Hg2Zn2S3Se (Pm), Cl atom occupying a S lattice site (site 2 of 3), 1 of 12 replaced by PBEsol+D3(BJ) -> calculated E_gap (HOMO-LUMO) 0.000 eV
Cd2Ge2AsP3 (C2) by HSE06 (remark: doubtful: it includes the strain energy of another functional's geometry) -> excess enthalpy over a mechanical mixture of I-42d CdGeP2 and I-42d CdGeAs2 3.157 meV atom⁻¹